DFT results

1. Zn2Au9Sc3 (Immm): DFT-r2SCAN calculated band-gap energy (incl. SOC) 0.00 eV
2. CsBBr4 (Cmcm): r2SCAN+rVV10 shifted to the HSE06 gap direct optical absorption onset E_onset at 1 μm⁻¹ 6.20 eV, calculated offset of the absorption onset above the band gap 0.26 eV, direct optical absorption onset E_onset at 10 μm⁻¹ 6.72 eV, 589 nm absorption coefficient due to k-conserving transitions 0.00 per μm, ideal solar cell efficiency for a 0.5 μm thick absorber with direct absorption only 0.0 %
3. BiYTe3 (P21/m): r2SCAN+rVV10 average net Bader charge per Y atom 1.85 e, average net Bader charge per Bi atom 0.82 e, average net Bader charge per Te atom -0.89 e
4. TlCe2CuS4 (Cmcm): DFT-r2SCAN calculated bandgap energy 0.4 eV
5. Mo2W2V (R-3m): DFT-r2SCAN bulk modulus B0 277 GPa
6. TaNbGe4 (C2/m): DFT-r2SCAN 5d-projected local density of states at the Fermi level per eV per tantalum atom 0.51, 4d-projected local density of states at the Fermi level per eV per niobium atom 0.55, 4s-projected local density of states at the Fermi level per eV per germanium atom 0.019, 4p-projected local density of states at the Fermi level per eV per germanium atom 0.12
7. VCs3O4 (Pnma): DFT-r2SCAN number of electrons in occupied 5p states per Cs atom 5.9, mean energy of the filled cesium 5p states measured from the valence band edge -6.99 eV, number of electrons in occupied 3d states per V atom 3.0, mean energy of the filled vanadium 3d states measured from the valence band edge -2.33 eV, number of electrons in occupied 2p states per O atom 5.0, mean energy of the filled oxygen 2p states measured from the valence band edge -1.32 eV
8. GaNaTe2 (I4/mcm): r2SCAN+rVV10 volume per atom 28 A^3/atom